Simulation summary

| formula | system | method | remark | result |
|---|---|---|---|---|
| gaseous GaMe(hfac) | name: (hexafluoroacetylacetonato)(methyl)gallium | ωB97M-V//ωB97X-D3(BJ) | not checked against measurements; a ground state's spin is unsure | adiabatic electron affinity 1.60 eV; anion vertical detachment energy 2.84 eV |
| reaction W(N(CH3)2)2* → W(CH3NCH2)(N(CH3)2)* + H* on W(110) | - | harmonic transition-state theory on r2SCAN+rVV10//rev-vdW-DF2 | the same calculation in rev-vdW-DF2 missed its lab check on barriers | log10 of the forward rate constant in s⁻¹ (200 °C) 4.2; log10 of the forward rate constant in s⁻¹ (300 °C) 5.7; log10 of the forward rate constant in s⁻¹ (400 °C) 6.8; log10 of the backward rate constant in s⁻¹ (300 °C, per site at unit coverages) -3.3 |
| non-crystalline HfO$_2$ with 6.7 surface OH groups per square nanometer | reaction O-H* + HfI4 → O-HfI3* + HI at a full inhibitor layer of aniline (bound by aniline + OH* → C6H6N* + H2O; 4.2 per nm²), 1.19 nm² supercell, gas pressure 10 Pa | transition-state theory on HSE06-D3(BJ)//r2SCAN+rVV10 | not checked against measurements; a higher saddle may lie on the way; one patch of a glass that a learned potential made; with estimated vibrations | log10 of the rate constant of the reaction from the adsorbed state in s⁻¹ (250 °C) -9.1 |
| Si on C's site near the interface of SiO2 on the polar faces of 4H-SiC | 3.0 Å into the 4H-SiC from interface 2, the C face, (000-1), of 4H-SiC against SiO2, at a site bonded to 4 Si | DFT (r2SCAN) | one site in one model; shallow levels aren't counted | stable charge with the Fermi level at the VBM of 4H-SiC 1 e; stable charge with the Fermi level at the CBM of 4H-SiC 0.00 e |
| the reaction W(CH3)6* + H* → W(CH3)5* + CH4* on Si-terminated tetragonal WSi2(112) | - | optB88-vdW//rev-vdW-DF2 | the same calculation in rev-vdW-DF2 missed its lab check | activation barrier from the separately adsorbed reactants 1.00 eV |
| beta-Si$_3$N$_4$ | Fe interstitial, charge +2, spin 2, about Ci symmetry, nucleus: Si with 4 N at 1.72 to 1.78 Å, 3.47 Å from the atom with the most spin, mean of 2 alike, the 3rd highest in isotropic coupling's size of 3 such | hybrid DFT (HSE06) | - | net spin on the atom (in its Voronoi cell) 0.002 electrons; net d spin on the atom (in its PAW sphere) 0.001 electrons |
| aqueous conversion of [Co(C3H4N2)(OH)(H2O)4]⁺ (octahedral, quartet, ligand bound by 1 ring N, protonated at ring N) to [Co(C3H4N2)(OH)(H2O)2]⁺ (tetrahedral, quartet, ligand bound by 1 ring N, protonated at ring N) | balanced by liquid water; ligand, in any protonation state: imidazole | LC-ωPBE-D3(BJ)/SMD//B3LYP-D4 with no outer waters | not checked against measurements | standard Gibbs energy change at 25 °C -13.6 kJ/mol |
| the gas-phase dissociative ionization e⁻ + GeHI3 → GeHI2⁺ + I + 2 e⁻ | - | r2SCAN-D4//ωB97X-D3(BJ) | not checked against measurements | thermochemical threshold energy at 0 K 10.11 eV |